LC-ωPBE predicts that a near-interface dangling-bond defect on a Si atom bonded to three O atoms, in SiO$_2$ on the polar (0001)/(000-1) surfaces of 4H-SiC (4.6 Å into the amorphous SiO2 from interface 1, the Si face, (0001), of 4H-SiC against SiO2, total charge 0, reaction: Si• + H2 → Si-H + H) (remark: one path at one site in one model; the same calculation in HSE06 missed its lab check) has an energy of the initial state with respect to the neutral dangling bond plus free H$_2$ of 0.06 eV, a ΔE$_{TS}$ vs. DB⁰ + H$_2$(g) of 0.58 eV, a formation energy of the final state from the neutral dangling bond and gas-phase H$_2$ of 0.30 eV and a reaction energy from isolated reactants to isolated products of 0.25 eV.
scalar-relativistic r2SCAN predicts that an isolated pair of neutral H and Ca atoms (lowest electronic state found, positive if the Ca end is positive) has a dipole moment at a separation of 0.6 Å of 1.20 D, a dipole moment at a separation of 0.7 Å of 1.42 D, a dipole moment at a separation of 0.8 Å of 1.11 D, a dipole moment at a separation of 0.9 Å of 1.30 D, a dipole moment at a separation of 1 Å of 1.24 D and a dipole moment at a separation of 1.1 Å of 1.13 D.
transition-state theory on HSE06-D3(BJ)//r2SCAN+rVV10 with a ωB97M-V cluster correction predicts that the etch step (*Si)2SiCl2 + HCl(g) → (*Si)SiCl3 + *SiH (HCl breaking the Si-Si back bond; once the site has reacted with 1 Cl2) on Si(100)-(2×1) surface with every surface dimer terminated by one Cl per atom (surface unit cell of 1.18 nm²) (remark: r2SCAN+rVV10 missed its lab check on barriers; includes the strain of a crowded layer) has a log10 r (r in s⁻¹ per free site) from the gas phase at 1 Torr, 25 °C of -25.4, a log10 r (r in s⁻¹ per free site) from the gas phase at 1 Torr, 250 °C of -13.4, a log10 r (r in s⁻¹ per free site) from the gas phase at 1 Torr, 600 °C of -6.9, a log10 k$_{ads}$→TS (s⁻¹) at 25 °C, adsorbed state as reactant of -19.1 and a log10 k$_{ads}$→TS (s⁻¹) at 250 °C, adsorbed state as reactant of -6.3.
r2SCAN predicts that P$_\text{i}$ diffusion in NiSi (No. 62) (at rest P takes a site of Ni and pushes that atom out, at the highest saddle for diffusion along [010], P next to 4 Si and 6 Ni) has a ħω_min of the three P normal modes (frozen host) of 38 meV, a P vibrational energy ħω (middle of three modes, frozen host lattice) of 44 meV and a highest P vibrational frequency ħω in the rigid-lattice approximation of 47 meV.
HSE06 on r2SCAN geometries gives an O atom (bonded to 2 In and 1 Ga; 3.51 Å from the defect) at an O vacancy holding two H (charge +2; as one H on metal and a hydroxyl; the missing O was bonded to 2 In, 1 Ga and 1 Zn; nearest metals In at 1.6 Å, Ga at 2.4 Å, In at 2.5 Å, Zn at 2.8 Å and In at 3.7 Å) in a-InGaZnO (In:Ga:Zn = 4:1:1) (remark: such values missed their lab check; a learned potential made the glass) a ¹⁷O NMR quadrupolar coupling parameter C_Q of 5.26 MHz.
harmonic transition-state theory on optB88-vdW//rev-vdW-DF2 gives the reaction Ru(acac)(CO)* → Ru(acac)* + CO* on Ru(10-11) (acac: acetylacetonate) (remark: the same calculation in rev-vdW-DF2 missed its lab check on barriers) a 200 °C forward rate constant, log10(k/s⁻¹) of 8.3, a 300 °C forward rate constant, log10(k/s⁻¹) of 9.1 and a 400 °C forward rate constant, log10(k/s⁻¹) of 9.7.
RPBE//r2SCAN+rVV10 predicts that the etch step (*O)2SnF2 + HF(g) → (*O)SnF3···*OH (HF adding across the Sn-O back bond; once the site has reacted with 1 HF; Sn in place of the reacting Si atom; the site also has a dative bond to *OH) on single-silanol-terminated (101) surface of α-cristobalite SiO$_2$ with a hydroxyl density of 4.9 nm⁻² (1.63 nm² supercell) (remark: not checked against measurements) has a reactant adsorption energy (negative if bound) of -0.21 eV, a product energy minus the sum of the isolated reactant energies of -0.37 eV and a reaction energy from separated reactants to product at the most favorable site found of -0.47 eV.
r2SCAN+rVV10 gives the reaction Ti-O + H2O → Ti-OH + H-O of one molecule with one Ti-O bond in a-TiSi$_2$O$_6$ (at one 1.81 Å bond picked as typical, with the attacked Ti bonded to 4 O, and the leaving O to 1 Si and 1 Ti at an angle of 155° to the bond, at the transition state) (remark: a learned potential made the glass; the attacked bond doesn't fully break) a Bader effective charge of the Ti being attacked of 2.33 e, a net atomic charge of the leaving O from Bader analysis of -1.49 e, an atoms-in-molecules (AIM) net charge of the molecule's oxygen of -1.27 e and a Bader effective charge of the H atom that undergoes transfer of 0.66 e.
ωB97M-V//ωB97X-D3(BJ) predicts that the gas-phase dissociation GaMe2(SH)⁻ → GaMe2⁻ + SH (remark: not checked against measurements) has a dissociation energy at 0 K of 3.00 eV.
optB88-vdW//rev-vdW-DF2 gives the reaction NH2* → NH* + H* on Mo(110) precovered with 7.1 NH per nm² (1.12 nm² cell) (remark: not checked against measurements; the layer rearranges into a higher form than its reference, and a lower one may exist; the layer has a lower arrangement that the search missed; the search may have missed a lower arrangement of the layer) a ΔE$_r$ (each adsorbed species calculated separately) of -0.50 eV.
DD-PBE0 on HSE06 geometries gives Cu on C's site in C (Fd-3m) (charge +1, spin 1, about C3v symmetry, nucleus: C with 4 C at 1.52 to 1.55 Å, 3.92 Å from the atom with the most spin, mean of 6 alike) a ¹³C isotropic hyperfine parameter a$_{iso}$ of 12.4 MHz, a ¹³C anisotropic hyperfine parameter b (A∥ = a + 2b) of 2.44 MHz and a Voronoi spin population of the atom of 0.035 electrons.
r2SCAN + Landauer transport predicts that the Σ19 (331)[1-10] symmetric tilt grain boundary in fcc Ag (remark: this method missed its lab check) has a Sharvin-corrected specific resistance of 0.236 fΩ m², an average electron reflection coefficient of 17.4 % and a conductance per area from the Landauer formula of 0.7389 ×10¹⁵ S/m².
r2SCAN+rVV10 gives interstitial H near the interface of amorphous HfO2 on monolayer WSe2 (0.4 Å into the monolayer WSe2 from interface 1, bonded to 1 O at charge +1, bonded to 1 Hf at charge -1) (remark: one site in one model; one charge is only metastable; its depth differs with its charge; the same calculation in HSE06 missed its lab check) an E$_t$ − E$_V$ (+1/0, ML WSe$_2$) of 2.24 eV and an E$_t$ − E$_V$ (0/-1, ML WSe$_2$) of -0.32 eV.
HSE06 on r2SCAN+rVV10 geometries predicts that Ga,Ta-codoped polar orthorhombic Hf$_{0.5}$Zr$_{0.5}$O$_2$ (Pca2₁) with 12.5% Ga and 12.5% Ta on the cation sites (zero stress, one Hf$_{12}$Zr$_{12}$Ga$_4$Ta$_4$O$_{64}$ special quasirandom structure (SQS)) (remark: not checked against measurements) has a calculated bandgap energy (counting any defect levels) of 5.2 eV.
RPBE predicts that Rh (Fm-3m) (under a constant hydrostatic pressure of 4 GPa, in shear on (111) along [11-2], other stresses relaxed, stress and strain counted from the hydrostatic state) (remark: not checked against measurements) has a theoretical shear strength at the first true-stress peak of 11.9 GPa and an engineering shear strain γ at the ideal shear strength of 15.3 %.
PBE0-D3(BJ)//ωB97X-D3(BJ) gives gas-phase formation of a rearranged NiPr$_2$⁺ ion via e⁻ + SiH$_3$(NiPr$_2$) → SiH$_3$ + NiPr$_2$⁺ + 2e⁻ (remark: not checked against measurements) a thermodynamic threshold (T = 0 K) of 8.70 eV.
ωB97M(2) with measured sublimation enthalpies and rev-vdW-DF2's formation energy of the solid predicts that the reaction IrH(PF3)4(g) + 10 Al(CH3)2Cl(g) + 13 H2(g) → IrAl(s) + 5 Al(CH3)Cl2(g) + 4 AlF3(g) + 15 CH4(g) + 4 PH3(g) (remark: the same calculation in ωB97M-V missed its lab check) has a reaction enthalpy at 298 K of -16.16 eV.
BEEF-vdW on rescaled rev-vdW-DF2 geometries predicts that Ru in place of one Mo atom 1.5 Å below the Si-terminated Mo3Si(110) surface (remark: the same calculation in rev-vdW-DF2 missed its lab check on pure metals) has an E$_f$(Ru_Mo) with respect to solid Ru and Mo of 0.27 eV and a ΔE$_{seg}$ (this site minus the equivalent site at 4.1 Å depth) of -0.16 eV.
PBE0-D3(BJ)//ωB97X-D3(BJ) predicts that the gas-phase dissociative electron attachment e⁻ + Co(OMe)2 → Co(OMe) + OCH3⁻ (remark: not checked against measurements; a ground state's spin is unsure) has a thermodynamic threshold (T = 0 K) of 2.37 eV.
r2SCAN+rVV10 gives the reaction O-H* + Hf(NMe2)4 → O-Hf(NMe2)3* + HNMe2 (first ligand exchange) on 4H-SiC(0001), with one OH on each top Si atom (surface cell area 0.98 nm²) (remark: this method missed its lab check on barriers; a barrierless path may exist; a lower path may exist; on the hexagonally stacked one of this polytype's two terraces; other bonds change too) an activation energy of the reverse reaction starting from the adsorbed products of 1.20 eV.
HSE06 on r2SCAN geometries predicts that a Ga atom (bonded to 4 O; 2.63 Å from the defect) at interstitial H (charge -1; as a hydroxyl; nearest metals Ga at 2.3 Å, In at 2.5 Å, Ga at 2.6 Å, In at 2.8 Å and Ga at 2.9 Å) in a-InGaZnO (In:Ga:Zn = 1:2:1) (remark: such values missed their lab check; a learned potential made the glass; it may ionize in a larger cell; metals trap two of the electrons, and in HSE06 such forms are almost never as stable as charge +1; includes a lasting rearrangement of the glass) has a ⁷¹Ga quadrupolar coupling constant C_Q of -17.1 MHz.
PBE0-D3(BJ)//ωB97X-D3(BJ) gives dissociative electron capture by gaseous RuBr$_2$(CO)$_2$ to form the RuBr$_2$(CO)⁻ anion and neutral CO (remark: not checked against measurements) a thermodynamic threshold (T = 0 K) of -1.34 eV.
DD-RSH-CAM predicts that Pd on Ga's site in α-Ga2O3 (R-3c) has a zero-phonon line for hole capture in charge state 0 of 3.26 eV, a relaxation energy for hole capture in charge state 0 of 1.28 eV, an average phonon energy for hole capture in charge state 0 of 65 meV, a lower-bound estimate of the Huang–Rhys parameter S for hole trapping in charge state 0 of 19.8, a classical activation barrier to radiationless hole capture at a centre of charge 0 of 0.77 eV and a peak emission energy E$_{em}$ for hole capture at charge 0 (if radiative) of 1.98 eV.
HSE06-D3(BJ)//r2SCAN+rVV10 predicts that the reaction O-H* + Ru(EtCp)2 → O-Ru(EtCp)* + EtCpH (Ru(EtCp)2 = bis(ethylcyclopentadienyl)ruthenium) at a full inhibitor layer of acetic acid (bound by AcOH + OH* → C2H3O2* + H2O; 5.4 per nm²) on amorphous Al$_2$O$_3$ with 7.2 OH per 100 Å² of surface (1.11 nm² surface unit cell) (remark: not checked against measurements; crowded by its periodic images; from a constrained structure, not a true saddle; one patch of a glass that a learned potential made; the reference layer relaxed to a lower form; the slab has a lower form) has a ΔE‡ (from the adsorbed state) of 6.71 eV.
r2SCAN predicts that a Zn atom (bonded to 4 O; 2.50 Å from the defect) at an O vacancy (charge 0; the missing O was bonded to 1 Ga and 2 Zn; nearest metals Zn at 1.7 Å, Ga at 1.9 Å, Zn at 2.5 Å, Zn at 3.3 Å and Ga at 3.8 Å) in a-InGaZnO$_4$ (low density, 5.53 g/cc) (remark: not checked against measurements; a learned potential made the glass; it may ionize in a larger cell; with the core hole its sign may differ) has an initial-state Zn 1s core-level shift (CLS) from the mean Zn binding energy in the defect-free film of 0.12 eV and a change in the atom's initial-state Zn 1s binding energy on introducing the defect of 0.49 eV.
PBEsol gives antipolar orthorhombic Pbca Hf$_{0.5}$Zr$_{0.5}$O$_2$ with an indium cation fraction of 12.5% and a compensating oxygen-vacancy concentration of 3.12% of O sites (zero stress, one Hf$_{14}$Zr$_{14}$In$_4$O$_{62}$ special quasirandom structure (SQS)) (remark: not checked against measurements) an energy difference from the polar Pca2_1 phase, E − E(Pca2_1) of -8.4 meV per formula unit.
LAK + Landauer transport predicts that the Σ3 (110)/(114) [1-10] asymmetric tilt grain boundary in iridium, fcc phase (remark: the same calculation in r2SCAN missed its lab check) has a Sharvin-corrected specific resistance of 0.394 fΩ m², a R̄ (incident from (110) grain) of 43.6 %, a R̄ (incident from (114) grain) of 44.5 % and a conductance per area from the Landauer formula of 1.118 ×10¹⁵ S/m².
optB88-vdW//rev-vdW-DF2 predicts that AlBrI2 adsorbed on Al-terminated γ-TiAl(110) (remark: the same calculation in rev-vdW-DF2 missed its lab check; some starts fell apart, so it may be short-lived) has an adsorption energy (negative values indicate binding) of -2.23 eV and a formation energy relative to Al(s), HBr(g), HI(g) and H$_2$(g) of -5.28 eV.
r2SCAN+rVV10 predicts that the reaction Si-H + HBr → Si-Br + H2 of one molecule with one Si-H bond in a-SiN:H ([H] = 20 at.%, cell composition Si$_{44}$N$_{62}$H$_{26}$) (at one 1.48 Å bond picked as typical, with the attacked Si bonded to 2 H and 2 N, and the leaving H to 1 Si, before the molecule comes) (remark: the glass is a bond-switching model) has a Bader effective charge of the Si being attacked of 2.86 e and a net atomic charge of the leaving H from Bader analysis of -0.66 e.
r2SCAN molecular dynamics gives the recoil ejection of Ge from the surface of bare Ge(100), with buckled dimers (p(2×2)) (kick 25° from the outward normal at a random open azimuth to the Ge atom, which has 3 Ge-Ge bonds to the surface and is outermost, 1.28 nm² cell at 0 K, one trajectory after a recoil of 6.147 eV) a magnetisation integrated within the Ge's atomic spheres at t = 14.36 fs of 0.00 μ_B, a magnetisation integrated within the Ge's atomic spheres at t = 32.57 fs of 0.00 μ_B, a magnetisation integrated within the Ge's atomic spheres at t = 52.31 fs of 0.46 μ_B, a magnetisation integrated within the Ge's atomic spheres at t = 81.89 fs of 0.63 μ_B, a magnetisation integrated within the Ge's atomic spheres at t = 118.94 fs of 0.69 μ_B and a magnetisation integrated within the Ge's atomic spheres at t = 172.85 fs of 0.74 μ_B.
scalar-relativistic ωB97M-V predicts that the isolated neutral N–Tl diatomic system (pair energy minus the sum of the isolated-atom energies, lowest state found) (remark: not checked against measurements) has an interaction energy at a separation of 0.2 Å of 8916.0 eV, an interaction energy at a separation of 0.25 Å of 5542.2 eV, an interaction energy at a separation of 0.3 Å of 3609.4 eV, an interaction energy at a separation of 0.35 Å of 2431.7 eV, an interaction energy at a separation of 0.4 Å of 1701.4 eV and an interaction energy at a separation of 0.45 Å of 1227.4 eV.
r2SCAN+rVV10 with HSE06 band edges gives a H-on-Sb substitution in zinc-blende InSb (using elemental reference phases for the atomic chemical potentials) (remark: an unsure finite-size correction; not checked against measurements) an E$_{form}$ (E$_F$ at midgap) of 2.59 eV and a lowest-formation-energy charge state at midgap of 0.00 e.